DFT results

| compound | space group | case | method | remark | result |
|---|---|---|---|---|---|
| amorphous InGaZnO_x (In/Ga/Zn molar ratio 1/3/2) | - | O atom (bonded to 3 Ga at 1.84 to 1.94 Å), defect-free, quenched sample 3 | r²SCAN with semicore states | such values missed their lab check; a learned potential made the glass | ¹⁷O C_Q 4.39 MHz |
| a-Al2O3 slab with 7.2 surface OH per nm² | - | reaction O-H* + AlMe2(OiPr) → O-AlMe(OiPr)* + CH4 (AlMe2(OiPr) = isopropoxodimethylaluminium) at a full inhibitor layer of (dimethylamino)trimethylsilane (bound by SiMe3(NMe2) + H* → SiC3H9* + C2H7N; 2.7 per nm²), less one molecule per cell,, 1.11 nm² cell, gas at 10 Pa | transition-state theory on r²SCAN+rVV10 | not checked against measurements; one patch of a glass that a learned potential made; the slab has a lower form; with estimated vibrations | log10 of the attempt frequency for reaction from the adsorbed state in s⁻¹ at 250 °C 13.9; log k (base 10, k in s⁻¹) for the surface reaction from the adsorbed state at 250 °C 7.8 |
| Cl-terminated Si(100)-(2×1), one Cl per dimer atom | - | etch step (*Si)2(*SiCl)SiCl → the surface without it + SiCl2(g) (SiCl2 leaving, with its neighbour's Cl), 1.18 nm² cell | transition-state theory on RPBE//r²SCAN+rVV10 | r2SCAN+rVV10 missed its lab check on barriers; for the first to leave a perfect terrace; the products lie above the transition state | base-10 logarithm of the rate constant over the barrier, in s⁻¹, at 25 °C -58.9; base-10 logarithm of the rate constant over the barrier, in s⁻¹, at 250 °C -27.3; base-10 logarithm of the rate constant over the barrier, in s⁻¹, at 600 °C -10.4 |
| isolated neutral Cr–Te diatomic system | - | lowest electronic state found, positive if the Te end is positive | scalar-relativistic r²SCAN | - | dipole moment μ at an interatomic distance of 0.3 Å 2.01 D; dipole moment μ at an interatomic distance of 0.35 Å 1.88 D; dipole moment μ at an interatomic distance of 0.4 Å 0.09 D; dipole moment μ at an interatomic distance of 0.45 Å -0.87 D; dipole moment μ at an interatomic distance of 0.5 Å -1.09 D; dipole moment μ at an interatomic distance of 0.6 Å -0.71 D |
| free-standing GaS monolayer with an Bi adatom | - | - | HSE06 | not checked against measurements | binding energy of the free neutral atom to the sheet (positive if bound) 0.02 eV |
| Cu | Fm-3m, no. 225 | under a constant hydrostatic tension of 2 GPa, in tension along [100], other stresses relaxed, stress and strain counted from the hydrostatic state | r2SCAN | past the first instability in r2SCAN | bond length d of the most stretched Cu–Cu pair at a tensile strain of 25.6% 2.820 Å; bond length d of the most stretched Cu–Cu pair at a tensile strain of 26.2% 2.829 Å; bond length d of the most stretched Cu–Cu pair at a tensile strain of 27.5% 2.846 Å; bond length d of the most stretched Cu–Cu pair at a tensile strain of 30% 2.880 Å; bond length d of the most stretched Cu–Cu pair at a tensile strain of 32.5% 2.915 Å; bond length d of the most stretched Cu–Cu pair at a tensile strain of 35% 2.951 Å |
| the reaction RhCl(CO)* → Rh(CO)* + Cl* on Rh(111) | - | - | r²SCAN+rVV10//rev-vdW-DF2 | this method puts whole depositions too far uphill; the slab's lower magnetic state isn't used | reaction energy at infinite separation of the adsorbed species 0.30 eV |
| amorphous InGaZnO4 surface with OH at an areal density of 6.9 nm⁻² | - | N atom (in a molecule with no bond to the surface; bonded to 2 C and Si; accepting an H bond from O) of intact adsorbed SiMe3(NMe2), coverage 0.86 per nm² | r²SCAN on r²SCAN+rVV10 geometries | one small patch, and a learned potential made the glass; the surface is metastable, as it has a lower form | Bader atomic charge q(N) in the electronic ground state -1.50 e; N Bader charge (core-hole state, incl. hole charge) -1.32 e; core-hole-induced increase in the adsorbate's Bader electron count (overestimates CT) 0.12 |
| gaseous Nb(SH)4⁻ | - | triplet, anion of: tetrakis(sulfanyl)niobium | B2GP-PLYP-D3(BJ)//ωB97X-D3(BJ) | the singlet is spin-contaminated, so the true gap may differ much; a ground state's spin is unsure | ΔE(triplet → singlet) excluding zero-point energy 0.00 eV |
| TiN | Fm-3m, no. 225 | freestanding 2.99-nm-thick (110)-oriented thin film, 20 atomic layers, 300 K, current along [001] | PBEsol on rescaled r²SCAN geometries | not checked against measurements | ballistic conductance per unit width 39.2 G₀/nm; ballistic conductance per unit cross-sectional area 1.02 ×10¹⁵ S/m²; ballistic G/A as a fraction of the bulk value 0.900; σ/σ_bulk in the constant relaxation time approximation with τ = τ_bulk 0.798 |
| Si0.5Ge0.5(100)-(2×1), with one H on each dimer atom | - | etch step (*Ge)(*GeH)(*Si)SiF + HF(g) + H2O(g) → (*Ge)(*GeH)SiF2 + *SiH + H2O(g) (HF breaking the Si-Si back bond, with H2O as the proton's relay), at the Si that starts bonded to F at 1.61, Si at 2.36, Ge at 2.40 and Ge at 2.46 Å, whose 2.36 Å bond breaks, 1.22 nm² cell | rev-vdW-DF2//r²SCAN+rVV10 | not checked against measurements; one random arrangement of the alloy | ΔE_ads of the co-adsorbed reactant pair (negative if favorable) -0.88 eV; E_rxn (non-interacting products minus non-interacting reactants) -0.84 eV; energy of the adsorbed products relative to the separated reactants -1.15 eV; desorption energy of the gas-phase product 0.31 eV |
| Si2CN4 | Aea2, no. 41 | O_N center, on the 8b site with 1 C neighbours at a mean 1.21 Å | HSE06 | the host's gap may be too narrow; this method missed its lab check | (0/+) thermodynamic transition level above the valence band edge 2.88 eV; (0/+) thermodynamic transition level below the conduction band edge 2.93 eV; (-/0) thermodynamic transition level above the valence band edge 3.38 eV; (-/0) thermodynamic transition level below the conduction band edge 2.43 eV |
| a free-standing (100) film of 4 cation layers cut from body-centred tetragonal (P42/mnm) ZnO | - | indexed on a 5.5 × 5.5 × 3.3 Å cell, bare | r²SCAN on r²SCAN+rVV10 geometries | not checked against measurements | surface energy σ (mean of both faces) 0.77 J/m2; total energy with respect to the bulk wurtzite structure (space group P63mc) 279.5 meV per cation; energy of the crystal that it was cut from relative to the bulk wurtzite (P63mc) phase 65.5 meV per cation; magnitude of the vacuum potential step across the slab 0.01 eV |
| MoO2Cl2 adsorbed on the Mo(110) surface precovered with 16.9 × 10^14 Si atoms/cm² | - | 1.12 nm² cell | RPBE//rev-vdW-DF2 | the same calculation in rev-vdW-DF2 missed its lab check on clean surfaces; the surface itself rearranges; the layer rearranges into a higher form than its reference, and a lower one may exist; a ligand has nearly left the adsorbed molecule | ΔE_ads (negative for stable adsorption) -0.30 eV |
| Al(CH3)F* → AlF* + CH3* on Al-terminated Al3Ti(110) | - | - | optB88-vdW//rev-vdW-DF2 | this method puts whole depositions too far uphill | reaction energy at infinite separation of the adsorbed species 0.65 eV |
| tetragonal rutile SnO2 | - | P_Sn center, charge +1, no free-carrier scattering, 1e20 defects/cm³ | PBEsol (partly with r²SCAN force constants) + T-matrix and Boltzmann transport | the same calculation in r2SCAN missed its lab check on dopants that give free carriers; the defect's scattering is probably a little low | κ_L (⊥ c, 300 K) 26.0 W/(m·K); lattice thermal conductivity along the c axis at room temperature 36.8 W/(m·K) |
| ferroelectric Pca2_1 HfO2(001) film sandwiched between Hf(0001) electrodes under short-circuit conditions | - | 8 cation planes thick, hcp Hf strained to fit the film, abrupt single-domain model, polarization counted from cubic fluorite | TASK on r²SCAN+rVV10 geometries | not checked against measurements; the electrode is strained by up to 5.6% | internal electric field along the film normal (positive along the polarization) 2.6 MV/cm |
| a-GaZnO (Ga:Zn = 5:1) | - | H atom (neighbours Ga at 1.61 Å (which has 3 O), Ga at 1.76 Å (3 O); nearest O at 2.40 and 2.65 Å) at an O vacancy holding two H (charge 0; as two H on metals; the missing O was bonded to 3 Ga; nearest metals Ga at 1.6 Å, Ga at 2.0 Å, Ga at 2.1 Å, Ga at 3.5 Å and Ga at 3.5 Å) | r2SCAN | such values missed their lab check, which had only other elements; a learned potential made the glass | nuclear quadrupole coupling constant C_Q of ²H 0.091 MHz; EFG asymmetry parameter η 0.17 |
| the second transition state in the aqueous cleavage of the Ga-O bond of Ga(OH)2(H2O)-OGa(OH)2(H2O) (a cluster model of Ga2O3) by acetic acid | - | 3 further explicit waters, etchant at 1 mol/L, a path on which the metal first binds the new group; at this point: Ga-O breaks | ωB97M-V/SMD//B3LYP-D4 | - | Wiberg bond order between the central Ga and the leaving O 0.09; intrinsic atomic orbital (IAO) charge on the Ga center 1.38 e; IAO partial charge of the leaving oxygen atom -0.85 e |
| gaseous HfF3(OH) | - | name: trifluoro(hydroxo)hafnium | r²SCAN-D4//ωB97X-D3(BJ) | not checked against measurements | IE_v 12.42 eV; AIE 11.87 eV; adiabatic EA 0.08 eV; vertical photodetachment energy of the anion 1.88 eV |
| beta-Ga2O3 | C2/m | interstitial N, charge +2, spin 1/2, about C1 symmetry, nucleus: Ga with 6 O at 1.90 to 2.05 Å, 2.77 Å from the atom with the most spin | HSE06 | the isotropic part lacks core polarization | isotropic hf interaction constant a of ⁶⁹Ga 126 MHz; b(⁶⁹Ga) (axial hf term, A∥ = a + 2b) 7.44 MHz |
| periclase (MgO) | - | C_O center, in its lowest form at each charge | r2SCAN | not checked against measurements | isotropic elastic dipole in charge state -2 with the Fermi level at the VBM (positive for lattice expansion) 16.2 eV |
| gaseous SF3Br | - | name: bromotrifluorosulfur | PBE0-D3(BJ)//ωB97X-D3(BJ) | - | AIE 9.77 eV |
| Ga dangling bond backed by two As atoms and one O atom near the Al2O3 interface with the cation-terminated (001) face of In0.5Ga0.5As | - | 0.5 Å into the In0.5Ga0.5As from interface 2, the lower cation-terminated (001) face of In0.5Ga0.5As against Al2O3, total charge 0, reaction: Ga-H + H′2 → Ga-H′ + HH′ | HISS | one path at one site in one model; not checked against measurements | reverse activation energy 0.88 eV |
| the gas-phase silylation Ta(CH3)3Cl2 + SiH4 → Ta(SiH3)(CH3)2Cl2 + CH4 | - | - | PBE0-D3(BJ)//ωB97X-D3(BJ) | not checked against measurements | H(products) − H(reactants) at 298 K -14.7 kJ mol⁻¹ |
| polar orthorhombic (Pca21) Hf0.5Zr0.5O2 with La on 6.25% of the cation sites and P on 6.25% of the cation sites | - | stress-free, one quasi-random Hf14Zr14La2P2O64 cell | LDA | not checked against measurements; the polar phase is strongly distorted; a more distorted form of the stress-free polar phase is lower | ⟨ε_∞⟩ 5.15 |
| clean ruthenium (0001) surface | - | ordered monolayer of the carboxylic acid C9H18O2 (R-COOH → RCOO* + ½ H2, R = octyl), 5.29 molecules per nm², 1 per cell | rev-vdW-DF2 | this kind of calculation missed its lab check; such tilts were far too large | polar angle of the tail axis measured from the substrate normal 23 deg |
| amorphous Si3N4 with surface densities of 4.3 NH2 and 4.3 NH per nm² | - | reaction [C4H7O2]* + HfCl4 → Cl* + [C4H7O2]HfCl3 at a full inhibitor layer of butanoic acid (bound by nPrCOOH + NH2* → C4H7O2* + NH3; 4.3 per nm²), less one molecule per cell,, 1.16 nm² cell | HSE06-D3(BJ)//r²SCAN+rVV10 | not checked against measurements; its edge-sharing tetrahedra may be unusually reactive; one patch of a glass that a learned potential made; the slab has a lower form | reaction energy before product desorption, relative to the separated reactants -0.91 eV; reaction energy to the fully separated products, referenced to the separated reactants 0.30 eV |
| the gas-phase dissociation Hhfac → CF3C(OH)CC(O)CF3 + H | - | parent molecule: hexafluoroacetylacetone (enol) | r²SCAN-D4//ωB97X-D3(BJ) | not checked against measurements | bond dissociation energy at 0 K 4.84 eV |
| regular O site near the interface between amorphous In3GaZn2O8 and amorphous HfO2 on top of it | - | 6.4 Å into the amorphous In3GaZn2O8 from interface 1, total charge +1, reaction: O-H → H on another O, sought towards the channel's middle | HISS | one path at one site in one model; an end point may not be fully relaxed; may include a change elsewhere in the stack; not checked against measurements | ΔE‡ (forward) 0.45 eV; reverse activation energy 0.03 eV; E_FS − E_IS 0.43 eV |
| baddeleyite-type HfO2 | - | Hf_i center, charge +3, spin 1/2, about C1 symmetry, nucleus: Hf with 7 O at 2.02 to 2.38 Å and 1 Hf at 2.56 Å, part of the defect and with the most spin | HSE06 | hardly checked against measurements for such a metal; the orbital term is left out, and may be large; the isotropic part lacks core polarization | isotropic hyperfine coupling constant of ¹⁷⁷Hf -8.05 MHz; b(¹⁷⁷Hf) in A∥ = a + 2b 15.4 MHz |
| wurtzite ZnO with Li on 16.7% of the cation sites and B on 16.7% of the cation sites | - | stress-free, one quasi-random Zn32Li8B8O48 cell | PBEsol | not checked against measurements | open-circuit longitudinal sound velocity along the c axis 5.80 km/s |